Computed values

Q: What does MVS give for InAl5N6 (P31m)?
A: The computed bandgap is 3.99 eV.